compound, space group, system, functional, remark, IP [eV]
In2Si2O7, C2/m, "(110) surface, 5.1 Å film", DFT-LDA, -, 7.59
Sn8Te3SSe4, -, sheet, HSE06@PBE, -, 3.96
GaInSe2, R3m, "isolated sheet, 3-layer-thick film", SCAN, doubtful, 5.28
TiClF, P63/mmc, "(11-20) surface, 6.1 Å film", r²SCAN, doubtful, 4.03
GaAl5Se6, -, isolated sheet, GGA-PBE, doubtful, 5.72
SnBaS2, P2_1/c, "(010) surface plane, film thickness 12.0 Å", GGA-PBE, -, 3.71
Zn2STe, P3m1, "(11-20) surface, 4.0 Å film", GGA-PBEsol, -, 5.88
CsLi2Cl3, Cmcm, "(110) surface, 7.3 Å film", GGA-PBEsol, -, 6.93
YNaS2, R-3m, "(11-20) surface plane, film thickness 6.0 Å", PBE0@PBE, -, 5.60
ScInGa2O6, P-3m1, "(10-10) surface, 11.5 Å film", GGA-PBEsol, -, 6.42
Al2O3, R-3, "(11-20) surface plane, film thickness 4.8 Å", HSE06@PBE, -, 8.34
BiSbSeTe2, R3m, "isolated sheet, 3-layer-thick film", PBE+D3, doubtful, 4.81